Simulation summary

[r2SCAN ΔSCF] amorphous In-Ga-Zn-O (In:Ga:Zn = 3:1:1), O atom (neighbours Ga at 1.86 Å (which has 4 O), In at 2.12 Å (5 O), In at 2.37 Å (6 O); 2.2 Å from the defect) at an O vacancy (charge +2; the missing O was bonded to 2 In and 1 Ga; nearest metals Ga at 1.9 Å, In at 2.2 Å, In at 2.2 Å, In at 3.4 Å and In at 3.8 Å) (remark: not checked against measurements; a learned potential made the glass; includes a lasting rearrangement of the glass; without the cell's charged background, about 0.2 eV higher per unit of positive charge): core-level O 1s binding-energy shift (relative to its element's mean in the defect-free film) = 0.10 eV
[r2SCAN ΔSCF] amorphous form of InGaZnO4, O atom (of a hydroxyl; neighbours Zn at 2.02 Å (which has 5 O), Zn at 2.06 Å (5 O), In at 2.22 Å (6 O); H at 0.973 Å; 0.97 Å from the defect) at interstitial H (charge -1; as a hydroxyl; nearest metals Zn at 2.4 Å, Zn at 2.5 Å, Ga at 2.5 Å, Ga at 2.5 Å and In at 2.8 Å) (remark: a learned potential made the glass; metals trap two of the electrons, and in HSE06 such forms are almost never as stable as charge +1; without the cell's charged background, about 0.2 eV higher per unit of positive charge): core-level O 1s binding-energy shift (relative to its element's mean in the defect-free film) = 1.03 eV
[PBEsol ΔSCF on HSE06 geometries] Si(110) with an overlayer of SiO2, O atom (bonded to 1 H at 0.97 Å and 2 Si at 1.74 to 1.87 Å; bonded to the added H; 1.0 Å into the amorphous SiO2 from the interface) at interstitial H (charge +1; 1.2 Å into the amorphous SiO2 from the interface) in a stack (remark: atoms' shifts narrowly missed their lab check; one small model of the interface): core-level O 1s binding-energy shift (relative to the same atom without the defect) = 3.11 eV, initial-state part of the O 1s shift (relative to the same atom without the defect) = 2.91 eV, final-state (screening) part of the O 1s shift (relative to the same atom without the defect) = 0.20 eV
[RPBE ΔSCF on r2SCAN+rVV10 geometries] pristine NiAl(110), O atom (bonded to N, and to Al of the surface) of intact adsorbed NO, coverage 1.08 per nm² (remark: not checked against measurements): core-level O 1s binding-energy shift (relative to O bonded to 2 H in gaseous H2O, after adding the adsorbate-free surface's work function) = -4.63 eV
[LAK ΔSCF on r2SCAN geometries] amorphous In-Ga-Zn oxide (In:Ga:Zn = 1:3:2), O atom (neighbours Ga at 1.85 Å (which has 4 O), Zn at 1.99 Å (4 O), In at 2.10 Å (5 O); 2.66 Å from the defect) at an O vacancy (charge 0; the missing O was bonded to 1 In, 1 Ga and 2 Zn; nearest metals Ga at 1.5 Å, Zn at 1.5 Å, Zn at 2.3 Å, In at 2.7 Å and Ga at 3.4 Å) (remark: not checked against measurements; a learned potential made the glass): core-level O 1s binding-energy shift (relative to its element's mean in the defect-free film) = -0.10 eV
[r2SCAN ΔSCF on r2SCAN+rVV10 geometries] fluorinated monoclinic HfO2(-111), with 18.3 F per nm², O atom (bonded to C, and to Hf of the surface) of intact adsorbed acetic acid, coverage 0.76 per nm² (remark: not checked against measurements; the surface is metastable, as it has a lower form; a bond of the surface opens): core-level O 1s binding-energy shift (relative to O bonded to C in gaseous AcOH) = 1.18 eV, initial-state part of the O 1s shift (relative to O bonded to C in gaseous AcOH) = 2.72 eV, final-state (screening) part of the O 1s shift (relative to O bonded to C in gaseous AcOH) = -1.54 eV
[HSE06 ΔSCF] Al2O3 on (0001) Al0.25Ga0.75N, O atom (bonded to 2 Al at 1.69 to 1.73 Å with an angle of 120°; 4.9 Å into the amorphous Al2O3 from the interface at the Ga face (0001) of Al0.25Ga0.75N) in a stack (remark: atoms' shifts narrowly missed their lab check; one small model of the interface; the glass has partly ordered): core-level O 1s binding-energy shift (relative to the mean line inside the amorphous Al2O3) = -1.36 eV
[HSE06 ΔSCF on r2SCAN geometries] amorphous form of In2O3, O atom (neighbours In at 2.08 Å (which has 4 O), In at 2.19 Å (4 O), In at 2.24 Å (5 O), In at 2.29 Å (7 O); 2.55 Å from the defect) at an O vacancy (charge 0; the missing O was bonded to 3 In; nearest metals In at 1.8 Å, In at 1.8 Å, In at 2.5 Å, In at 3.4 Å and In at 3.7 Å) (remark: not checked against measurements; a learned potential made the glass): core-level O 1s binding-energy shift (relative to its element's mean in the defect-free film) = 0.48 eV
[HSE06 ΔSCF on r2SCAN+rVV10 geometries] SiO2(101) (α-cristobalite, single SiOH: 4.9 nm⁻²), O atom (in C9H17HfN2O3; bonded to C and O) of the adsorbed product of the step O-Hf(C5H5)(NMe2)2* + O3 → O-Hf(NMe2)2(C5H5O3)* (earlier: HfCp(NMe2)3 binds at O-H and loses NMe2 as HNMe2), coverage 0.61 per nm² (remark: not checked against measurements; the product may have lower forms; less sure, as electrons probably drifted into a level that the hole pulls down): core-level O 1s binding-energy shift (relative to O bonded to O in gaseous O3) = -2.68 eV
[PBEsol ΔSCF on r2SCAN geometries] zircon-type HfSiO4, pair made of an O vacancy and an O vacancy, charge 0, atom: O with 1 Si at 1.64 Å and 2 Hf at 2.11 to 2.20 Å, 2.4 Å from the defect (remark: such values missed their lab check): core-level O 1s binding-energy shift (relative to the perfect crystal) = 0.13 eV
[r2SCAN ΔSCF on HSE06 geometries] a-Al2O3/a-InGa3Zn2O8 stack, O atom (bonded to 3 Al at 1.78 to 1.95 Å and 1 Zn at 2.01 Å; 1.1 Å into the amorphous Al2O3 from the interface) in a stack (remark: atoms' shifts narrowly missed their lab check; one small model of the interface; includes this model's interface dipole): core-level O 1s binding-energy shift (relative to the mean line inside the amorphous InGa3Zn2O8) = 0.65 eV
[r2SCAN ΔSCF on r2SCAN+rVV10 geometries] bare Mo(110), O atom (bonded to 3 Mo of the surface) of reacted CO2 (split into O (on Mo) and CO (on Mo)), coverage 0.89 per nm² (remark: not checked against measurements; other products may be lower): core-level O 1s binding-energy shift (relative to O bonded to C in gaseous CO2, after adding the adsorbate-free surface's work function) = -6.54 eV, initial-state part of the O 1s shift (relative to O bonded to C in gaseous CO2, after adding the adsorbate-free surface's work function) = -1.07 eV, final-state (screening) part of the O 1s shift (relative to O bonded to C in gaseous CO2, after adding the adsorbate-free surface's work function) = -5.47 eV
[r2SCAN ΔSCF on HSE06 geometries] amorphous SiO2 on amorphous InGaZnO4 (model 2), O atom (bonded to 1 Si at 1.65 Å and 2 Zn at 1.87 to 2.08 Å; 0.1 Å into the amorphous InGaZnO4 from the interface) in a stack (remark: atoms' shifts narrowly missed their lab check; one small model of the interface): core-level O 1s binding-energy shift (relative to the mean line inside the amorphous InGaZnO4) = 1.45 eV
[RPBE ΔSCF on r2SCAN+rVV10 geometries] pristine RuAl(110), O atom (bonded to C, and to Al and Ru of the surface) of intact adsorbed HCHO, coverage 1.00 per nm² (remark: not checked against measurements): core-level O 1s binding-energy shift (relative to O bonded to C in gaseous HCHO, after adding the adsorbate-free surface's work function) = -3.73 eV
[LAK ΔSCF on r2SCAN geometries] amorphous In-Ga-Zn-O (In:Ga:Zn = 2:2:1), O atom (of a hydroxyl; neighbours Ga at 1.90 Å (which has 4 O), In at 2.26 Å (5 O); H at 0.975 Å; 0.97 Å from the defect) at interstitial H (charge -1; as a hydroxyl; nearest metals Ga at 2.3 Å, Ga at 2.8 Å, In at 2.9 Å, Zn at 2.9 Å and In at 3.3 Å) (remark: a learned potential made the glass; metals trap two of the electrons, and in HSE06 such forms are almost never as stable as charge +1; includes a lasting rearrangement of the glass; without the cell's charged background, about 0.2 eV higher per unit of positive charge): core-level O 1s binding-energy shift (relative to its element's mean in the defect-free film) = 1.11 eV
[r2SCAN ΔSCF on HSE06 geometries] La-doped HfO2/SiO2 on Si(001), O atom (bonded to 2 Si at 1.61 to 1.69 Å with an angle of 134°; 3.5 Å from the defect's centre; 0.9 Å into the amorphous SiO2 from the Si/SiO2 interface at the channel's lower face) at a Si dangling bond (backed by three Si) (charge -1; 0.4 Å into the Si from the Si/SiO2 interface at the channel's lower face) in a stack (remark: atoms' shifts narrowly missed their lab check; one small model of the interface): core-level O 1s binding-energy shift (relative to the mean line inside the amorphous SiO2 on the channel's upper face without the defect) = -1.35 eV
[HSE06 ΔSCF on r2SCAN geometries] amorphous In-Zn-O with In:Zn = 1:1, O atom (neighbours Zn at 1.93 Å (which has 4 O), Zn at 1.98 Å (3 O), In at 2.18 Å (5 O), In at 2.44 Å (5 O); 2.83 Å from the defect) at an O vacancy holding two H (charge 0; as two H on metals; the missing O was bonded to 2 In and 1 Zn; nearest metals Zn at 1.9 Å, In at 2.0 Å, In at 2.1 Å, In at 3.1 Å and In at 3.4 Å) (remark: not checked against measurements; a learned potential made the glass; includes a lasting rearrangement of the glass): core-level O 1s binding-energy shift (relative to its element's mean in the defect-free film) = 0.07 eV
[r2SCAN ΔSCF] beta-Ga2O3, Zn dopant on a Ga site, charge -1, on the Ga site with 6 O at 1.94 to 2.07 Å, atom: O with 2 Ga at 1.81 to 1.90 Å and 1 Zn at 2.03 Å, 2.0 Å from the defect (remark: such values missed their lab check): core-level O 1s binding-energy shift (relative to the same site in the perfect crystal) = -0.84 eV, core-level O 1s binding-energy shift (relative to the mean over O's sites in the perfect crystal) = -1.06 eV, initial-state part of the O 1s shift (relative to the same site in the perfect crystal) = -0.81 eV, final-state (screening) part of the O 1s shift (relative to the same site in the perfect crystal) = -0.03 eV
[HSE06 ΔSCF on r2SCAN geometries] amorphous In-Ga-Zn oxide (In:Ga:Zn = 1:1:4), O atom (neighbours Zn at 1.91 Å (which has 4 O), Zn at 1.98 Å (4 O), Zn at 1.99 Å (4 O); 3.39 Å from the defect) at an O vacancy holding one H (charge -1; as H on metal; the missing O was bonded to 1 In and 2 Zn; nearest metals Zn at 1.9 Å, Zn at 1.9 Å, In at 2.5 Å, Zn at 3.0 Å and Ga at 3.1 Å) (remark: not checked against measurements; a learned potential made the glass; metals trap two of the electrons, and in HSE06 such forms are almost never as stable as charge +1; includes a lasting rearrangement of the glass; without the cell's charged background, about 0.2 eV higher per unit of positive charge): core-level O 1s binding-energy shift (relative to its element's mean in the defect-free film) = -0.86 eV
[HSE06 ΔSCF on r2SCAN geometries] amorphous In-Ga-Zn-O (In:Ga:Zn = 1:1:2), O atom (neighbours Zn at 1.99 Å (which has 4 O), In at 2.09 Å (6 O), In at 2.10 Å (6 O), Zn at 2.11 Å (3 O); 2.53 Å from the defect) at interstitial H (charge -1; as H on metal; nearest metals Zn at 1.6 Å, Zn at 1.9 Å, Zn at 2.6 Å, Ga at 2.8 Å and Zn at 3.2 Å) (remark: not checked against measurements; a learned potential made the glass; usually not the lowest form at this charge; without the cell's charged background, about 0.2 eV higher per unit of positive charge): core-level O 1s binding-energy shift (relative to its element's mean in the defect-free film) = -0.23 eV
[PBEsol ΔSCF on r2SCAN geometries] anatase (TiO2), pair made of a H interstitial defect and a Mg dopant on a Ti site, charge -1, atom: O with 1 H at 0.98 Å, 2 Ti at 2.07 to 2.08 Å and 1 Mg at 2.13 Å, 1.0 Å from the defect (remark: such values missed their lab check): core-level O 1s binding-energy shift (relative to the perfect crystal) = 1.33 eV
[HSE06 ΔSCF on r2SCAN geometries] amorphous In-Zn-O with In:Zn = 2:1, O atom (neighbours In at 2.11 Å (which has 4 O), In at 2.16 Å (6 O), In at 2.17 Å (5 O), In at 2.33 Å (6 O); 2.71 Å from the defect) at interstitial H (charge -1; as H on metal; nearest metals In at 1.8 Å, In at 2.1 Å, In at 2.7 Å, Zn at 3.1 Å and Zn at 3.4 Å) (remark: not checked against measurements; a learned potential made the glass; usually not the lowest form at this charge; without the cell's charged background, about 0.2 eV higher per unit of positive charge): core-level O 1s binding-energy shift (relative to its element's mean in the defect-free film) = 0.11 eV
[LAK ΔSCF on r2SCAN geometries] amorphous In-Ga-O with In:Ga = 1:2, O atom (of a hydroxyl; neighbours Ga at 2.09 Å (which has 5 O), In at 2.22 Å (6 O), Ga at 2.30 Å (5 O); H at 0.978 Å; 0.98 Å from the defect) at interstitial H (charge -1; as a hydroxyl; nearest metals Ga at 2.5 Å, In at 2.6 Å, Ga at 2.6 Å, In at 2.8 Å and Ga at 2.9 Å) (remark: a learned potential made the glass; metals trap two of the electrons, and in HSE06 such forms are almost never as stable as charge +1; includes a lasting rearrangement of the glass; without the cell's charged background, about 0.2 eV higher per unit of positive charge): core-level O 1s binding-energy shift (relative to its element's mean in the defect-free film) = 0.93 eV
[PBEsol ΔSCF on HSE06 geometries] a-Al2O3/a-Si3N4 stack, O atom (bonded to 2 Si at 1.61 to 1.69 Å with an angle of 139°; 0.6 Å into the amorphous Si3N4 from the interface) in a stack (remark: atoms' shifts narrowly missed their lab check; one small model of the interface; the band offset between the layers probably has the wrong sign): core-level O 1s binding-energy shift (relative to the mean line inside the amorphous Al2O3) = 0.45 eV, initial-state part of the O 1s shift (relative to the mean line inside the amorphous Al2O3) = 0.58 eV, final-state (screening) part of the O 1s shift (relative to the mean line inside the amorphous Al2O3) = -0.13 eV
[r2SCAN ΔSCF] amorphous In-Ga-Zn-O (In:Ga:Zn = 1:2:1), random atom, defect-free (remark: not checked against measurements; a learned potential made the glass): core-level O 1s binding-energy shift (relative to its element's mean in the defect-free film, highest of 32 sites) = 0.93 eV, scatter (1σ) of the core-level O 1s binding-energy shift (over 32 sites) = 0.43 eV, core-level O 1s binding-energy shift (relative to its element's mean in the defect-free film, mean over the 3 sites where it's bonded to 2 Ga and 1 Zn) = 0.05 eV, core-level O 1s binding-energy shift (relative to its element's mean in the defect-free film, mean over the 4 sites where it's bonded to 2 In and 1 Ga) = -0.31 eV, core-level O 1s binding-energy shift (relative to its element's mean in the defect-free film, mean over the 4 sites where it's bonded to 2 In, 1 Ga and 1 Zn) = -0.02 eV, core-level O 1s binding-energy shift (relative to its element's mean in the defect-free film, mean over the 5 sites where it's bonded to 1 In and 2 Ga) = 0.28 eV